| crystal | functional | result |
|---|---|---|
| 2H-AlGaN2 with a thickness of 5 µm and a doping density of 1.2 × 10¹⁶ cm⁻³ | Quantum ESPRESSO (PBE) | voltage at breakdown 1240 V; peak breakdown field 3.11 MV/cm; log10 of the tunneling current density at breakdown -4.64 A/cm²; hole impact ionization threshold energy 3.90 eV |
| GeSi (thickness 1 um, dopant conc. 1E+15 cm-3) | diode avalanche simulation with ionisation coefficients from HSE06-matched PBE bands and PBE phonons | voltage at breakdown 28.6 V |
| 1.05 µm of Al3GaAs3P, doped to 1e15 cm⁻³ | VASP (mBJ) | voltage at breakdown 56.0 V; field strength for a hole impact ionisation rate of 10⁴ per cm 0.603 MV/cm |
| cubic (3C) GaN layer with a thickness of 20 µm and a doping density of 2 × 10¹⁵ cm⁻³ | Quantum ESPRESSO (PBE) | voltage at breakdown 1440 V; log10 of the tunneling current density at breakdown -6.30 A/cm²; electron drift speed at breakdown 1.38 10⁷ cm/s; hole impact ionization threshold energy 2.80 eV |
| AlInP2 (thickness 0.95 um, dopant conc. 1E+15 cm-3) | VASP (PBE) | voltage at breakdown 56.2 V; log10 of the tunneling current density at breakdown -15.7 A/cm²; electron drift speed at breakdown 0.639 10⁷ cm/s; field strength for a hole impact ionisation rate of 10⁴ per cm 0.617 MV/cm |
| 10 µm thick 3C-C layer with a doping concentration of 2 × 10¹⁵ cm⁻³ | VASP (mBJ) | voltage at breakdown 2320 V; electron drift speed at breakdown 1.78 10⁷ cm/s; hole impact ionization threshold energy 7.11 eV |
| 0.97 µm of Ga3InP4, doped to 1e16 cm⁻³ | VASP (PBE) | voltage at breakdown 43.4 V; log10 of the tunneling current density at breakdown -11.6 A/cm²; field strength for a hole impact ionisation rate of 10⁴ per cm 0.428 MV/cm |
| 1.4 um InP (dopant conc. 1.5E+16 cm-3) | VASP (mBJ) | voltage at breakdown 63.3 V; log10 of the tunneling current density at breakdown -15.6 A/cm²; electron ionization threshold energy 3.29 eV; electron drift speed at breakdown 0.545 10⁷ cm/s; field strength for a hole impact ionisation rate of 10⁴ per cm 0.437 MV/cm |
| 1.06 um GaAs (dopant conc. 3E+16 cm-3) | VASP (mBJ) | voltage at breakdown 30.0 V; log10 of the tunneling current density at breakdown -17.8 A/cm²; electron drift speed at breakdown 0.509 10⁷ cm/s; field strength for a hole impact ionisation rate of 10⁴ per cm 0.341 MV/cm |
| AlP (thickness 1.05 um, dopant conc. 1E+15 cm-3) | VASP (mBJ) | voltage at breakdown 70.8 V; electron ionization threshold energy 3.83 eV; electron drift speed at breakdown 0.754 10⁷ cm/s |
| Ga2AsP (thickness 0.9 um, dopant conc. 1E+15 cm-3) | VASP (mBJ) | voltage at breakdown 42.8 V; electron ionization threshold energy 3.16 eV |
| AlGaAs2 (thickness 0.5 um, dopant conc. 1E+15 cm-3) | VASP (mBJ) | voltage at breakdown 22.9 V; electron drift speed at breakdown 0.522 10⁷ cm/s; field strength for a hole impact ionisation rate of 10⁴ per cm 0.456 MV/cm |
| Ga4AsP3 (thickness 0.8 um, dopant conc. 1E+15 cm-3) | VASP (PBE) | voltage at breakdown 32.6 V; log10 of the tunneling current density at breakdown -19.6 A/cm²; electron ionization threshold energy 2.76 eV; electron drift speed at breakdown 0.670 10⁷ cm/s |
| 1.4 um Al4AsSb3 (dopant conc. 2.2E+16 cm-3) | diode avalanche simulation with ionisation coefficients from HSE06-matched PBE bands and PBE phonons | voltage at breakdown 39.8 V |
| 0.8 um AlGaP2 (dopant conc. 1E+16 cm-3) | VASP (PBE) | voltage at breakdown 40.6 V; field strength for a hole impact ionisation rate of 10⁴ per cm 0.514 MV/cm |
| GaP (thickness 0.7 um, dopant conc. 5E+15 cm-3) | VASP (mBJ) | voltage at breakdown 39.8 V; electron ionization threshold energy 3.45 eV |
| 40 µm, 2 × 10¹⁵ cm⁻³ doped 4H-GaN epilayer | PBE bands corrected to HSE06 with PBE electron-phonon scattering, in energy-diffusion and device equations | voltage at breakdown 4680 V |
| 1.15 µm of Al2Ga2As3P, doped to 1e15 cm⁻³ | diode avalanche simulation with ionisation coefficients from HSE06-matched PBE bands and PBE phonons | voltage at breakdown 51.5 V |
| 20 µm, 4 × 10¹⁵ cm⁻³ doped 4H-Al3InN4 epilayer | Quantum ESPRESSO (PBE) | voltage at breakdown 6700 V; log10 of the tunneling current density at breakdown 7.74 A/cm²; E(α_n = 10⁴ cm⁻¹) 4.23 MV/cm; hole impact ionization threshold energy 2.22 eV |
| 0.5 um AlInAs2 (dopant conc. 5E+16 cm-3) | VASP (PBE) | voltage at breakdown 18.0 V; log10 of the tunneling current density at breakdown 3.03 A/cm²; electron ionization threshold energy 2.67 eV; electron drift speed at breakdown 0.584 10⁷ cm/s |
| 7 µm of 2H-Al2GaInN4, doped to 1e16 cm⁻³ | Quantum ESPRESSO (PBE) | voltage at breakdown 1550 V; log10 of the tunneling current density at breakdown 4.15 A/cm²; E(α_n = 10⁴ cm⁻¹) 3.15 MV/cm; hole impact ionization threshold energy 2.67 eV |
| 2H-BN with a thickness of 10 µm and a doping density of 2 × 10¹⁶ cm⁻³ | VASP (mBJ) | voltage at breakdown 5070 V; peak breakdown field 7.78 MV/cm; electron drift speed at breakdown 1.14 10⁷ cm/s |
| AlGaSb2 (thickness 0.95 um, dopant conc. 1E+15 cm-3) | VASP (mBJ) | voltage at breakdown 24.5 V; log10 of the tunneling current density at breakdown -19 A/cm²; electron drift speed at breakdown 0.423 10⁷ cm/s; field strength for a hole impact ionisation rate of 10⁴ per cm 0.263 MV/cm |
| 20 µm of 2H-BP, doped to 2e15 cm⁻³ | Quantum ESPRESSO (PBE) | voltage at breakdown 855 V; peak breakdown field 0.828 MV/cm; E(α_n = 10⁴ cm⁻¹) 1.13 MV/cm |
| 20 µm, 4 × 10¹⁵ cm⁻³ doped 4H-AlN epilayer | Quantum ESPRESSO (PBE) | voltage at breakdown 6850 V; log10 of the tunneling current density at breakdown -7.83 A/cm²; E(α_n = 10⁴ cm⁻¹) 5.17 MV/cm; hole impact ionization threshold energy 4.66 eV |
| 10-µm-thick 3C-BN drift layer with a doping concentration of 5 × 10¹⁶ cm⁻³ | VASP (PBE) | voltage at breakdown 1040 V; peak breakdown field 5.24 MV/cm; hole impact ionization threshold energy 6.45 eV |
| AlGaAsP (thickness 1.15 um, dopant conc. 1E+15 cm-3) | VASP (mBJ) | voltage at breakdown 62.2 V; electron ionization threshold energy 3.33 eV; electron drift speed at breakdown 0.588 10⁷ cm/s |
| cubic (3C) Al3GaN4 layer with a thickness of 20 µm and a doping density of 4 × 10¹⁵ cm⁻³ | VASP (mBJ) | voltage at breakdown 6180 V; peak breakdown field 3.93 MV/cm; log10 of the tunneling current density at breakdown -13.4 A/cm²; electron drift speed at breakdown 0.842 10⁷ cm/s |
| GaIn3As2P2 (thickness 0.8 um, dopant conc. 1E+15 cm-3) | VASP (PBE) | voltage at breakdown 18.5 V; log10 of the tunneling current density at breakdown 5.96 A/cm²; electron ionization threshold energy 2.36 eV; electron drift speed at breakdown 0.563 10⁷ cm/s; field strength for a hole impact ionisation rate of 10⁴ per cm 0.235 MV/cm |
| 7 µm thick 4H-SiC layer with a doping concentration of 1 × 10¹⁶ cm⁻³ | VASP (mBJ) | voltage at breakdown 1080 V; hole impact ionization threshold energy 4.29 eV |
| 20 µm, 7 × 10¹⁵ cm⁻³ doped 4H-B4AsP3 epilayer | VASP (mBJ) | voltage at breakdown 670 V; peak breakdown field 1.31 MV/cm; E(α_n = 10⁴ cm⁻¹) 1.47 MV/cm |
| 10-µm-thick 3C-AlGaN2 drift layer with a doping concentration of 1 × 10¹⁶ cm⁻³ | VASP (mBJ) | voltage at breakdown 2900 V; peak breakdown field 3.93 MV/cm; log10 of the tunneling current density at breakdown -10.3 A/cm²; E(α_n = 10⁴ cm⁻¹) 4.13 MV/cm |